PtCoO2 (space group R-3m) by DFT (PBEsol) → DOS within ~0.2 eV of E_F 0.198 states/eV per atom, average Fermi velocity 5.588 10⁵ m/s
YAu2 (space group I4/mmm), on the lattice of ScAu2 by DFT (PBEsol) → DOS within ~0.2 eV of E_F 0.332 states/eV per atom, average Fermi velocity 6.829 10⁵ m/s
TiTaSe4 (space group P-6m2) by DFT-LDA → DOS within ~0.2 eV of E_F 0.570 states/eV per atom
Cs3Rb (space group Fm-3m), +2% biaxial strain in the (111) plane, other dimensions held by DFT (PBEsol) → DOS within ~0.2 eV of E_F 1.078 states/eV per atom, average Fermi velocity 4.514 10⁵ m/s, strain energy per atom 1.428 meV per atom, average in-plane stress (σ_xx + σ_yy)/2 (tensile > 0) 0.105 GPa
NbVN2 (space group P4/mmm) by DFT (PBE) → DOS within ~0.2 eV of E_F 0.714 states/eV per atom, average Fermi velocity 4.596 10⁵ m/s, electron spin polarization in an energy window around E_F 26.89 %, highest spin magnetic moment among all atomic sites 0.950 μ_B
NbTi2Si6 (space group C222), +1.5% uniaxial strain along [010] by DFT (PBE) → DOS within ~0.2 eV of E_F 0.314 states/eV per atom, strain energy per atom 3.011 meV per atom, σ (uniaxial, tension positive) 4.636 GPa
B2 CaCd by r2SCAN meta-GGA → DOS within ~0.2 eV of E_F 0.600 states/eV per atom, average Fermi velocity 7.868 10⁵ m/s
CrMoN2 (space group Pmm2) by r2SCAN+rVV10 → DOS within ~0.2 eV of E_F 0.625 states/eV per atom, average Fermi velocity 3.525 10⁵ m/s
Th2Ge (space group I4/mcm) by r2SCAN+SOC → DOS within ~0.2 eV of E_F 0.642 states/eV per atom
MgZn (space group Pm-3m), on the lattice of AgZn by LAK → DOS within ~0.2 eV of E_F 0.266 states/eV per atom, average Fermi velocity 12.94 10⁵ m/s
ZrHfSi2 (space group Pmmm) by optB88-vdW → DOS within ~0.2 eV of E_F 0.415 states/eV per atom, average Fermi velocity 4.474 10⁵ m/s
Fe2Pt3Ni3 (space group P-4m2), -2% biaxial strain in the (001) plane by DFT (PBEsol) → DOS within ~0.2 eV of E_F 0.893 states/eV per atom, electron spin polarization in an energy window around E_F -54.21 %, highest spin magnetic moment among all atomic sites 2.993 μ_B, strain energy per atom 10.89 meV per atom, average in-plane stress (σ_xx + σ_yy)/2 (tensile > 0) -7.028 GPa
TiNbRu4IrAl3 (space group Amm2), -2.25% biaxial strain in the (100) plane by vdW-DF-cx (remark: doubtful) → DOS within ~0.2 eV of E_F 0.394 states/eV per atom
CsCl-type CaHg by r2SCAN meta-GGA (remark: doubtful) → DOS within ~0.2 eV of E_F 0.602 states/eV per atom, average Fermi velocity 7.699 10⁵ m/s
RhAuSn2 (space group P-3m1) by PW91 → DOS within ~0.2 eV of E_F 0.474 states/eV per atom, average Fermi velocity 7.751 10⁵ m/s
TiAl (space group P-6m2), at 8 GPa by AM05 → DOS within ~0.2 eV of E_F 1.167 states/eV per atom, average Fermi velocity 3.110 10⁵ m/s
LiNbSe3 (space group R-3c), at 2 GPa by DFT (PBEsol) → DOS within ~0.2 eV of E_F 0.155 states/eV per atom
Pb2CGe (space group P-4m2), +0.75% shear strain between [001] and [100] by DFT-LDA → DOS within ~0.2 eV of E_F 0.305 states/eV per atom, strain energy per atom 0.110 meV per atom, shear stress component 0.191 GPa
WSi (space group Cmmm), on the lattice of TiSi by LAK → DOS within ~0.2 eV of E_F 0.696 states/eV per atom, average Fermi velocity 7.102 10⁵ m/s
FeCoPtNi5 (space group P4/mmm), +2.4% uniaxial strain along [110] by DFT (PBE) → DOS within ~0.2 eV of E_F 1.208 states/eV per atom, electron spin polarization in an energy window around E_F -69.34 %, highest spin magnetic moment among all atomic sites 2.885 μ_B, strain energy per atom 4.777 meV per atom, σ (uniaxial, tension positive) 5.267 GPa
WMo (space group Ama2), +1.6% biaxial strain in the (010) plane, other dimensions held by DFT (PBEsol) → DOS within ~0.2 eV of E_F 0.422 states/eV per atom, strain energy per atom 15.91 meV per atom, average in-plane stress (σ_xx + σ_yy)/2 (tensile > 0) 10.06 GPa
TaNbMo2Se8, 2D sheet, +1.5% uniaxial strain in its plane, at right angles to a shortest lattice vector, other dimensions held by DFT-LDA → DOS within ~0.2 eV of E_F 0.601 states/eV per atom
Ti2PtNiSi4 (space group Pm) by DFT-LDA → DOS within ~0.2 eV of E_F 0.323 states/eV per atom
Cr3Co3Ir2 (space group P-6m2) by DFT-LDA → DOS within ~0.2 eV of E_F 1.011 states/eV per atom
Sn2GeC (space group P-4m2), +2% biaxial strain in the (001) plane, other dimensions held by DFT (PBEsol) → DOS within ~0.2 eV of E_F 0.168 states/eV per atom, average Fermi velocity 3.636 10⁵ m/s, strain energy per atom 8.486 meV per atom, average in-plane stress (σ_xx + σ_yy)/2 (tensile > 0) 3.165 GPa
1T-PtSe2 (space group P-3m1), -1% biaxial strain in the (0001) plane by r2SCAN meta-GGA → DOS within ~0.2 eV of E_F 0.194 states/eV per atom
GaAlNAs (space group Pmm2), on the lattice of GaAlNP by DFT-LDA → DOS within ~0.2 eV of E_F 0.139 states/eV per atom
Ni2GeSi (space group Pmn2_1), +3% biaxial strain in the (001) plane by DFT (PBE) → DOS within ~0.2 eV of E_F 0.282 states/eV per atom, average in-plane stress (σ_xx + σ_yy)/2 (tensile > 0) 5.830 GPa
Nb6AlBi (space group Pm-3) by DFT (PBE) → DOS within ~0.2 eV of E_F 1.279 states/eV per atom
RhO2 (space group Fm-3m) by DFT (PBEsol) → DOS within ~0.2 eV of E_F 0.463 states/eV per atom, average Fermi velocity 4.567 10⁵ m/s
GeSi4C5 (space group R3m) by DFT (PBEsol) → DOS within ~0.2 eV of E_F 0.186 states/eV per atom
CoPt2Ni (space group P3m1), +3% biaxial strain in the (0001) plane, other dimensions held by WC → DOS within ~0.2 eV of E_F 1.218 states/eV per atom, average Fermi velocity 2.997 10⁵ m/s, electron spin polarization in an energy window around E_F -64.82 %, highest spin magnetic moment among all atomic sites 2.010 μ_B